HSE06 run on ScFeAl2 [P4/mmm], (110) slab, 6.2 Å thick finished: magnetization M = 0.7 μ_B/atom
PBEsol run on FeSb2 (iron diantimonide) [Pnnm], (010) slab, 12.9 Å thick (remark: doubtful) finished: magnetization M = 0.2 μ_B/atom
SCAN+rVV10 run on Mg3VRh4 [P4/mmm], (110) slab, 10.8 Å thick finished: magnetization M = 0.1 μ_B/atom
HISS run on Ba2CrO3F [P4/nmm] finished: magnetization M = 0.4 μ_B/atom
HSE06 run on InCrO3 [R-3], (10-11) slab, 8.6 Å thick finished: magnetization M = 0.4 μ_B/atom
LDA run on Cr2Pd2AgAu3 [Fmmm] finished: magnetization M = 1.0 μ_B/atom
r2SCAN run on La5CS4, (110) film, about 13 Å thick ({210} on the underlying cubic axes), with Ce for the outermost La finished: magnetization M = 0.1 μ_B/atom
PBEsol run on RhCoP [P4/nmm], (100) surface, 3.5 Å film finished: magnetization M = 0.3 μ_B/atom
r2SCAN run on LuFe4Ge2, (100) film, about 10 Å thick finished: magnetization M = 1.2 μ_B/atom
BEEF-vdW run on HfZr3Co4Ni4In4 [P-43m] finished: magnetization M = 0.3 μ_B/atom
HISS run on Pt3AgCu8, (001) film, about 13 Å thick ({111} on the underlying cubic axes), with Co for the outermost Cu finished: magnetization M = 0.4 μ_B/atom
PBEsol run on HfFeRhAl [F-43m], (110) slab, 8.6 Å thick finished: magnetization M = 0.2 μ_B/atom
PBEsol run on Mg3Tb [Fm-3m], (110) surface, 5.1 Å film finished: magnetization M = 1.5 μ_B/atom
r2SCAN run on CuCo2As2O8 [P-1], (001) surface, 18.7 Å film finished: magnetization M = 0.5 μ_B/atom
HSE06 run on Co5Ni [P-62m], (10-10) slab, 14.8 Å thick (remark: doubtful: the run may have ended in a false, metastable or unconverged electronic or spin state) finished: magnetization M = 1.8 μ_B/atom
PBEsol run on Fe2Pt3Ni [P4/mmm] finished: magnetization M = 1.2 μ_B/atom
r2SCAN run on MgMnTe2 [P-4m2] (remark: not the ground state) finished: magnetization M = 1.2 μ_B/atom
PBEsol run on Ti5Co4Al [P4/mmm], (110) slab, 8.1 Å thick finished: magnetization M = 0.0 μ_B/atom
r2SCAN run on Hf4Fe [I4/m], (100) slab, 11.5 Å thick finished: magnetization M = 0.1 μ_B/atom
PBEsol run on Co2NiPt7Cu6 [P1] finished: magnetization M = 0.3 μ_B/atom
PBEsol+SOC run on MnSbTe [P21/c], (001) surface, 5.9 Å film finished: magnetization M = 0.8 μ_B/atom
PBEsol run on PrCo2B2 [I4/mmm], (101) slab, 6.6 Å thick finished: magnetization M = 0.3 μ_B/atom
HSE06 run on Mn5Co6Si [Immm], (001) surface, 5.9 Å film finished: magnetization M = 2.4 μ_B/atom
WC run on MnWPtNi [Pmmm] finished: magnetization M = 0.3 μ_B/atom
rMS-RPBEl run on FePtNi3 [Cm] finished: magnetization M = 1.1 μ_B/atom
HSE06 run on CoPt4, thin (10-11)-oriented layer, t_film ≈ 7 Å, surface ∥ parent {733}_cubic, outermost Pt → Pd finished: magnetization M = 0.8 μ_B/atom
r2SCAN+rVV10 run on Rh2Co [P-3m1] finished: magnetization M = 0.8 μ_B/atom
PBEsol run on IrNi5 [C2/m], (110) surface, 12.8 Å film finished: magnetization M = 0.6 μ_B/atom
HSE06 run on SrV2MoO8 [C2/m] finished: magnetization M = 0.2 μ_B/atom
r2SCAN run on HfCrRuAl [F-43m], (110) slab, 11.0 Å thick finished: magnetization M = 0.8 μ_B/atom
r2SCAN run on TaRuO4 [I41md], (100) surface, 10.2 Å film finished: magnetization M = 0.2 μ_B/atom
HSE06 run on CoNiCu4 [Cm] finished: magnetization M = 0.5 μ_B/atom